{"compound": "Ag2GeSbS4", "space_group": "Pmn21", "method": "r²SCAN", "Vzz(Ag) [×10²¹ V/m²]": -3.45, "EFG asymmetry parameter η at the Ag site": 0.98, "Vzz(Ge) [×10²¹ V/m²]": 4.53, "EFG asymmetry parameter η at the Ge site": 0.93, "Ge NQCC (absolute value) [MHz]": 21.5, "frequency of the uppermost Ge NQR line [MHz]": 3.31}
{"compound": "LaPt2Si", "space_group": "Cmcm", "method": "r²SCAN", "plasma frequency [eV]": 4.34, "vF,rms [×10⁵ m/s]": 5.01, "ρ0 × λ [×10⁻¹⁶ Ω m²]": 13.8, "lowest free-carrier plasma energy [eV]": 4.18, "largest principal value of ωp [eV]": 4.57, "ρ0λ along the best axis [×10⁻¹⁶ Ω m²]": 12.6}
{"compound": "Y6Pt2N", "space_group": "P21/c", "method": "r²SCAN", "nearest-neighbour bond length d(Y–N) [Å]": 2.41, "nearest-neighbour bond length d(Y–Pt) [Å]": 2.82}
{"compound": "Cs3Cu2SnBr9", "space_group": "P-3m1", "method": "r2SCAN+rVV10", "net magnetic moment μ [μ_B/atom]": 0.03}